Compound, Space group, System, Theory, Remark, Result
lithium zirconium selenide LiZrSe2, "P-3m1, trigonal", +0.75% [0001] uniaxial strain, GGA-PBEsol, -, D(E) averaged from about 0.2 eV below to about 0.2 eV above EF 0.389 states/eV per atom; mean magnitude of the group velocity on the Fermi surface 5.379 10⁵ m/s; strain energy 0.258 meV atom⁻¹; applied uniaxial stress (σ > 0 for tension) 0.606 GPa
Pb3Se2Te, "P2_1/m, monoclinic", -, TPSS, -, calculated Eg 0.58 eV
Cs2GeCl5I, "I4mm, tetragonal", +0.75% equibiaxial strain in (110), optB88-vdW, -, calculated direct band gap 1.068 eV
La-Ni compound LaNi, "Cmcm, orthorhombic", -, GGA-PBEsol, -, volume per atom 21.7 Å3/atom
CaGe3S4, Pm, -, rVV10, -, smallest first-neighbour distance of germanium 2.511 angstrom; longest Ge–X distance (X = first-shell neighbor) 3.135 angstrom
molybdenum palladium selenide Mo3PdSe8, "R-3, rhombohedral", -, LDA, -, D(E) averaged from about 0.4 eV below to about 0.4 eV above EF 0.771 states/eV per atom; spin polarization around the Fermi energy -6.67 %; highest spin moment of any atom 0.918 Bohr magnetons
Zr2WMo3, R-3m, -, PET-OMat-S (machine-learned potential), -, Hill-averaged shear modulus GH 61.23 GPa; isotropic Young's modulus in the Voigt–Reuss–Hill (VRH) scheme 165.6 GPa; second-order elastic constant C11 269.5 GPa; second-order elastic constant C12 145.3 GPa; second-order elastic constant C13 140.8 GPa; second-order elastic constant C33 287.7 GPa
Cs4ClBr3, "Pm-3m, cubic", -, GGA-PBEsol, -, volume per atom 45.3 Å3/atom
gallium aluminum nitride GaAl4N5, "I-4, tetragonal", -, r²SCAN, -, softest optical mode frequency at q = 0 (negative if unstable) 255.9 cm⁻¹; average lattice thermal conductivity at 300 K 103.7 W m-1 K-1; in-plane (⊥ c) lattice thermal conductivity at 300 K 107.6 W m-1 K-1; average lattice thermal conductivity of the isotopically pure crystal at 300 K 107.3 W m-1 K-1
lithium hexafluoroniobate, "C2/m, monoclinic", -, r²SCAN, doubtful, directionally averaged hole effective mass (harmonic mean) 3.993 m0
cubic titanium trialuminide, -, sheared by +4.5% between the [110] and [001] axes, r²SCAN, without LO-TO splitting, highest Γ-point phonon frequency 375 cm⁻¹
palladium nickel fluoride PdNiF6, "R-3, rhombohedral", sheared by +2.25% between the [0001] and [11-20] axes, MACE-MPA-0 (machine-learned potential), -, softest optical mode frequency at q = 0 (negative if unstable) 119.7 cm⁻¹
ZrHf2SSe5, "P3m1, trigonal", at 1 GPa, rVV10, -, softest optical mode frequency at q = 0 (negative if unstable) 21.15 cm⁻¹
CoSn-type NiIn, -, -, r²SCAN, -, ρλ along the c-axis 6.088 10⁻¹⁶ Ω m²
HgBeZn2S2Se2, "P2, monoclinic", sheared by +1.5% between the [001] and [010] axes, PET-MAD-S 1.6 (machine-learned potential), without LO-TO splitting, highest Γ-point phonon frequency 483 cm⁻¹
hafnium zirconium sulfide HfZrS4, "P-3m1, trigonal", -, LDA, -, volume per atom 20.8 Å3/atom